Simulation summary

compound; symmetry; case; theory; remark; result
gaseous AlMe(OEt); -; name: ethoxo(methyl)aluminium; G0W0@ωB97X-D3(BJ)//ωB97X-D3(BJ); not checked against measurements; "EB of occupied level 13 (numbered from the HOMO, degenerate levels grouped) 22.0 eV; EB of occupied level 14 (numbered from the HOMO, degenerate levels grouped) 23.9 eV; EB of occupied level 15 (numbered from the HOMO, degenerate levels grouped) 30.2 eV"
substitutional Zn at a top-layer Al site of the Al/Ru-terminated RuAl(110) surface; -; -; rev-vdW-DF2; -; "Zn height above the topmost atoms of the clean surface 0.14 Å; Zn offset from the lattice site 0.14 Å; closest zinc–ruthenium contact distance 2.61 Å; closest zinc–aluminum contact distance 2.98 Å; Bader charge of the zinc atom 0.17 e; maximum host-atom displacement 0.03 Å"
heavily phosphorus-doped ZnSe (F-43m, 1.4×10²¹ dopant atoms/cm³ on 6.25% of the selenium sites); -; neutral dopants in a periodic supercell, undoped r2SCAN lattice parameters, without SOC; TASK on r2SCAN geometries; the same calculation in HSE06 missed its lab check; upward shift of the absorption onset energy 0.323 eV
an extra Pd atom in amorphous Si3N4; -; charge +2, Fermi level at mid-gap, mean over cells' lowest sites; r2SCAN+rVV10 on r2SCAN geometries; "not checked against measurements; a learned potential made the glass; the guest binds to a flaw of the glass in some cells; the glass settled further in some cells"; "solution energy relative to bulk Pd 3.35 eV; incorporation energy relative to an isolated Pd atom -1.09 eV"
wurtzite AlN; P63mc; Li on Al's site next to Y on Al's site, charge -1, spin 1/2, about Cs symmetry, nucleus: N with 3 Al at 1.82 to 1.84 Å and 1 Li at 1.95 Å, 3.08 Å from the atom with the most spin, mean of 2 alike; DD-PBE0 on HSE06 geometries; the sign means little, as η is near 1; e²Qq/h (¹⁴N) -0.54 MHz
subsurface O interstitial in RhAl(110) (Al/Rh termination); -; 1.3 O atoms/nm², lowest-energy site 2.15–4.3 Å below the surface; BEEF-vdW on rescaled rev-vdW-DF2 geometries; the same calculation in rev-vdW-DF2 missed its lab check on pure metals; "absorption energy (μ_O = E(H2O) − E(H2), gas-phase references, exothermic negative) 2.92 eV; E_rel with respect to O_ads 3.52 eV"
dissociation of adsorbed H2 into 2 H adatoms on Mo(110) with PF3 preadsorbed at 3.6 nm⁻²; -; A = 1.12 nm²; RPBE//rev-vdW-DF2; "not checked against measurements; it may split as it lands"; ΔrE for separately adsorbed species -0.59 eV
gallium mononitride; -; beryllium-aluminum pair (Be_{Ga}–Al_{Ga}), charge 0, spin 1/2, about Cs symmetry, nucleus: N with 1 Al at 1.90 Å and 3 Ga at 1.96 Å, 2.91 Å from the atom with the most spin; r2SCAN on HSE06 geometries; -; "e²Qq/h (¹⁴N) -0.75 MHz; net spin within the atom's Voronoi cell 0.046 electrons"
IGZO; R3m; yttrium on the indium site, modeled as ordered, uncharged defect; HSE06 (partly with r2SCAN force constants) + T-matrix; "not checked against measurements; the real, disordered material conducts heat much less well"; lowest resonant phonon-scattering frequency, sharp or broad, from the scattering phase shifts 2.5 THz
Si dangling bond (backed by two Si and one O) with Al in place of the Si near the interface of HfO2/SiO2 on Si(001); -; 0.5 Å from the bottom SiO2/Si(001) interface (interface 4), on the Si side; HSE06; "one site in one model; one charge is only metastable; this method missed its lab check"; thermodynamic charge-state transition energy (0/-1) from the top of the silicon valence band 1.61 eV
monoclinic gallium sesquioxide; -; silver on the gallium site, charge 0, spin 1, on the Ga site with 6 O at a mean 2.00 Å, about Cs symmetry, nucleus: Ga with 6 O at 1.93 to 2.06 Å, 3.08 Å from the atom with the most spin, mean of 2 alike; PBEsol on HSE06 geometries; the isotropic part lacks core polarization; "⁶⁹Ga isotropic hyperfine coupling -17.3 MHz; Ga-69 dipolar hyperfine constant A_dip (A∥ = A_iso + 2A_dip) 0.45 MHz"
reaction of WF3I3 with HI to form WF2I4 and HF in the gas phase; -; -; transition-state theory with Eckart tunneling on ωB97M-V//ωB97X-D3(BJ); this method missed its lab check on rates; "log10(k∞/cm³ molecule⁻¹ s⁻¹) at 100 °C -25.8; log10(k∞/cm³ molecule⁻¹ s⁻¹) at 200 °C -23.4; log10(k∞/cm³ molecule⁻¹ s⁻¹) at 300 °C -21.8; log10(k∞/cm³ molecule⁻¹ s⁻¹) at 400 °C -20.6"